Relaxed structures from a DFT study of the aqueous cleavage of the Zn-O bond of Zn(OH)(H2O)2-OIn(OH)2(H2O) (a cluster model of an oxide of In, Ga, Zn or Sn, such as IGZO or ITO) by H3PO4; 3 further explicit waters

They can include metastable forms and fragments. Learned potentials proposed many of the starting structures.

An intermediate (18 H, 1 In, 14 O, 1 P and 1 Zn atoms, singlet), relaxed in B3LYP-D4 in a continuum of water:
35
pbc="F F F"
O -0.872 1.84 1.579
In -1.609 -0.111 1.055
O 0.271 -1.108 1.805
O -2.722 -0.535 2.765
O -0.98 0.325 -0.944
Zn 0.902 0.863 -1.365
O 0.439 2.742 -0.478
O -3.687 0.616 0.258
O 1.515 1.897 -3.069
O 2.143 -3.315 -2.301
P 1.225 -2.233 -1.504
O 1.813 -2.062 -0.099
O -0.157 -2.854 -1.52
O 1.331 -0.916 -2.292
O 2.461 0.546 -0.027
O -1.965 -2.242 0.253
O 1.536 1.251 2.434
H -4.437 0.079 0.564
H 0.829 -1.52 1.074
H -0.104 2.509 0.346
H -2.214 -1.141 3.324
H 1.212 3.232 -0.16
H -3.744 0.615 -0.712
H -1.195 -0.427 -1.515
H 2.422 -0.446 0.046
H 1.053 2.731 -3.257
H 3.07 -3.035 -2.386
H 1.48 1.382 -3.892
H 1.881 1.695 3.222
H 2.247 0.883 0.878
H -1.511 2.361 2.087
H -2.828 -2.337 -0.179
H -1.27 -2.493 -0.443
H 0.842 -0.413 2.204
H 0.622 1.622 2.247

An intermediate (18 H, 1 In, 14 O, 1 P and 1 Zn atoms, singlet), relaxed in B3LYP-D4 in a continuum of water:
35
pbc="F F F"
O -0.788 1.797 1.653
In -1.622 -0.084 1.027
O -3.659 0.84 0.331
O -2.749 -0.596 2.705
O -1.002 0.43 -0.954
Zn 0.902 0.892 -1.363
O 0.536 2.748 -0.377
O 0.22 -1.193 1.725
O 1.508 1.984 -3.032
O 1.976 -3.284 -2.492
P 1.106 -2.206 -1.637
O 1.713 -2.121 -0.232
O -0.298 -2.778 -1.667
O 1.253 -0.86 -2.366
O 2.457 0.456 -0.055
O -2.138 -2.094 0.039
O 1.597 1.071 2.455
H 0.822 -0.544 2.155
H -3.709 0.949 -0.633
H -0.005 2.496 0.442
H -2.196 -1.119 3.303
H 1.337 3.181 -0.044
H 0.756 -1.592 0.971
H -1.269 -0.264 -1.574
H 2.268 0.757 0.868
H 1.038 2.82 -3.188
H 2.911 -3.032 -2.575
H 1.469 1.496 -3.871
H 1.969 1.462 3.259
H 2.384 -0.536 -0.028
H -1.405 2.322 2.184
H -1.407 -2.393 -0.6
H -2.232 -2.8 0.698
H -4.437 0.31 0.573
H 0.696 1.487 2.297

An intermediate (18 H, 1 In, 14 O, 1 P and 1 Zn atoms, singlet), relaxed in B3LYP-D4 in a continuum of water:
35
pbc="F F F"
O 1.983 -0.293 -2.06
In 1.585 -1.727 -0.51
O 0.001 -2.674 -1.483
O 3.404 -2.518 0.025
O 0.955 0.133 0.523
Zn -1.286 0.841 -0.37
O -1.917 -1.152 -0.512
O -3.075 1.679 -1.178
O -0.449 0.655 -2.293
O -2.241 0.04 3.933
P -1.329 -0.117 2.604
O -1.863 0.892 1.57
O 0.124 0.171 2.96
O -1.557 -1.559 2.156
O -0.385 2.783 -0.314
O 0.685 -2.71 1.344
O 2.215 2.073 -0.898
H 2.399 -0.685 -2.841
H 0.081 -2.52 -2.437
H -1.926 -1.451 0.432
H 4.093 -2.136 -0.539
H -1.239 -1.75 -0.957
H -3.322 2.53 -0.778
H -3.853 1.109 -1.061
H 1.517 0.905 0.276
H 0.496 0.293 -2.293
H -2.186 0.922 4.338
H -0.402 1.513 -2.742
H 2.315 1.263 -1.473
H -0.41 3.17 0.575
H 0.572 2.702 -0.541
H -0.17 -2.285 1.672
H 1.294 -2.687 2.099
H 0.788 0.151 1.528
H 3.1 2.439 -0.757

The reactants' complex (18 H, 1 In, 14 O, 1 P and 1 Zn atoms, singlet), relaxed in B3LYP-D4 in a continuum of water:
35
pbc="F F F"
O 0.461 -1.177 2.702
In -1.189 -0.348 1.641
O -0.235 1.711 1.667
O -2.487 0.006 3.238
O -0.368 -0.816 -0.281
Zn 1.558 -0.96 -0.684
O 1.722 -0.422 -2.694
O 2.332 -1.676 1.093
O 2.416 0.933 -0.315
O 0.386 2.566 -0.702
P -0.395 2.263 -1.991
O -1.545 1.286 -1.777
O 0.538 1.852 -3.122
O -1.144 3.643 -2.429
O -2.808 0.722 0.403
O -2.288 -2.396 1.33
O 1.896 -2.949 -1.402
H 0.189 -1.947 3.223
H 0.614 1.716 2.137
H -2.044 -0.244 4.062
H 1.75 -3.629 -0.724
H -0.036 2.06 0.735
H 3.128 -1.209 1.39
H 1.598 -1.497 1.812
H 2.661 1.033 0.619
H 1.696 1.619 -0.478
H 1.331 -1.066 -3.304
H 1.268 0.465 -2.894
H -3.212 -2.387 1.631
H -3.162 1.497 0.867
H -2.379 1.065 -0.448
H -0.523 4.372 -2.595
H -2.322 -2.655 0.394
H -0.774 -0.208 -0.935
H 1.362 -3.223 -2.166

The reactants' complex (18 H, 1 In, 14 O, 1 P and 1 Zn atoms, singlet), relaxed in B3LYP-D4 in a continuum of water:
35
pbc="F F F"
O 1.6 -0.745 2.27
In -0.517 -0.774 1.963
O -0.521 1.411 1.696
O -1.082 -1.67 3.735
O -0.323 -1.63 0.036
Zn 1.053 -1.022 -1.287
O -0.304 -0.949 -2.869
O 2.59 -1.558 0.045
O 1.276 1.007 -1.156
O -3.44 1.064 -0.194
P -2.491 1.5 -1.304
O -2.36 0.51 -2.446
O -1.138 1.958 -0.736
O -3.166 2.804 -2.023
O -2.726 -0.645 1.553
O 2.191 1.65 1.365
O 2.325 -1.939 -2.71
H 1.849 -1.156 3.111
H 0.413 1.729 1.71
H -0.289 -1.869 4.255
H 2.927 -2.611 -2.35
H -0.844 1.646 0.755
H 3.425 -1.094 -0.12
H 2.292 -1.288 0.979
H 1.725 1.278 -0.319
H 0.352 1.399 -1.087
H -1.111 -0.349 -2.695
H 0.088 -0.637 -3.699
H 2.925 2.158 1.74
H -3.234 -0.45 2.356
H -3.005 0.053 0.851
H -3.346 3.525 -1.399
H 2.167 0.765 1.829
H -1.193 -1.716 -0.381
H 1.892 -2.352 -3.475
